Calculations on the K_Si defect in HfSiO4 (space group I41/amd) with HSE06 yield a shortest K–O bond length, q = 0 of 2.27 Å, a Δr(K) from the lattice site, q = 0 of 1.45 Å, a shortest K–O bond length, q = -1 of 2.27 Å, a Δr(K) from the lattice site, q = -1 of 0.93 Å, a shortest K–O bond length, q = -3 of 2.19 Å and a Δr(K) from the lattice site, q = -3 of 0.92 Å.